Calculated properties

| Crystal | Space group | System | Functional | Remark | Result | experiment |
|---|---|---|---|---|---|---|
| CrKRbF6 | P63mc | - | PBE+U | - | volume per atom 16.8 Å³ per atom | - |
| Ti2MnSn | Fm-3m | - | GGA-PBEsol | doubtful | volume per atom 15.5 Å³ per atom | - |
| B20 ruthenium monosilicide | - | -1.5% (001) biaxial strain | GGA-PBE | - | crystallographic density Dx 8.161 g/cm^3; mean distance to the closest neighbouring atom 2.397 Å; smallest first-neighbour distance of ruthenium 2.397 Å; distance from ruthenium to the furthest atom in its first coordination sphere 2.903 Å; lattice strain perpendicular to the (001) planes 1.759 % | unstrained RuSi (cubic, T^4, P213): density = 8.3 g/cm³ |
| anatase titanium(IV) oxide | I41/amd | +1.5% (001) biaxial strain | GGA-PBEsol | - | strain energy 4.468 meV per atom; average of the two in-plane principal stresses (tension taken as positive) 4.359 GPa | - |